DFT results

Ca2PbO3 (P-3m1, No. 164) by DFT (LDA) => lowest optical phonon at the zone centre (negative if imaginary) 67.74 cm⁻¹
tetragonal magnesium fluoride, (001) in-plane biaxial strain of -2% by DFT (r2SCAN) => lowest optical phonon at the zone centre (negative if imaginary) 61.01 cm⁻¹
AsNi2GaO6 (R3, No. 146) by DFT (PBEsol) => lowest optical phonon at the zone centre (negative if imaginary) 167.2 cm⁻¹
C28H16S2 (P21/c, No. 14) by r2SCAN+D3(BJ) => lowest optical phonon at the zone centre (negative if imaginary) 14.89 cm⁻¹
FeMgIn3 (Pm-3m, No. 221) by DFT (PBEsol) (remark: not the ground state; doubtful) => lowest optical phonon at the zone centre (negative if imaginary) -28.83 cm⁻¹
TiMnIrSn (F-43m, No. 216) by BLYP => lowest optical phonon at the zone centre (negative if imaginary) 166.6 cm⁻¹
LaCu5 (F-43m, No. 216) by DFT (PBEsol) => lowest optical phonon at the zone centre (negative if imaginary) 88.81 cm⁻¹
Ti5Mo2 (I4/mmm, No. 139) by DFT (PBEsol) => lowest optical phonon at the zone centre (negative if imaginary) 80.12 cm⁻¹
Ni6Al5Si (Cmmm, No. 65) by DFT (PBEsol) => lowest optical phonon at the zone centre (negative if imaginary) 93.02 cm⁻¹
HfMnAu6 (C2/m, No. 12) by PET-OMat-S (machine-learned potential) => lowest optical phonon at the zone centre (negative if imaginary) 48.79 cm⁻¹
TiSSe (I212121), +1% uniaxial strain along [010] by DFT (PBEsol) => lowest optical phonon at the zone centre (negative if imaginary) 52.12 cm⁻¹, mean electronic relative permittivity 8.653, long-wavelength refractive index (mean over directions) 2.942
In7N2P2Sb3 (R3m, No. 160) by PET-OMat-S (machine-learned potential) => lowest optical phonon at the zone centre (negative if imaginary) 19.35 cm⁻¹
C30H10F6N2O4S2 (P21/c, No. 14), at p = 4 GPa by HSE06+D3(BJ) (remark: doubtful: the cell isn't fully relaxed) => lowest optical phonon at the zone centre (negative if imaginary) 47.24 cm⁻¹
Co4IrRhSi2 (P-4m2, No. 115) by PET-OMat-S (machine-learned potential) => lowest optical phonon at the zone centre (negative if imaginary) -69.82 cm⁻¹
Ca3MnBi2O9 (P-3m1, No. 164) by DFT (PBEsol) => lowest optical phonon at the zone centre (negative if imaginary) -249.0 cm⁻¹
Pd2AuCuSn4 (P-3m1, No. 164) by hybrid DFT (HSE06) => lowest optical phonon at the zone centre (negative if imaginary) 59.08 cm⁻¹
V2W3O12 (Pbcn, No. 60) by DFT (PBEsol) => lowest optical phonon at the zone centre (negative if imaginary) 48.79 cm⁻¹
C14H16Ag2N6O8 (P-1, No. 2) by HSE06+D3(BJ) => lowest optical phonon at the zone centre (negative if imaginary) 34.98 cm⁻¹
HfZrMo2N4 (R3m, No. 160) by PET-OMat-S (machine-learned potential) => lowest optical phonon at the zone centre (negative if imaginary) 80.94 cm⁻¹
Mg6TiO8 (Fm-3m, No. 225), uniaxial ε_[001] = +2%, ε⊥ = 0 by PET-OMAD-S (machine-learned potential) => lowest optical phonon at the zone centre (negative if imaginary) 178.7 cm⁻¹
Mn2FeGe (P4/mmm, No. 123) by MACE-MPA-0 (machine-learned potential) => lowest optical phonon at the zone centre (negative if imaginary) 127.8 cm⁻¹
BaNi2Si (P63/mmc, No. 194) by MACE-MPA-0 (machine-learned potential) => lowest optical phonon at the zone centre (negative if imaginary) 37.25 cm⁻¹
Cd4HgTe2Se3 (Cm, No. 8) by DFT (PBEsol) (remark: doubtful: it relaxed to a cell whose proportions differ from the given one's by over 8%) => lowest optical phonon at the zone centre (negative if imaginary) 19.04 cm⁻¹
YIn4 (P21/m, No. 11) by DFT (r2SCAN) => lowest optical phonon at the zone centre (negative if imaginary) 20.86 cm⁻¹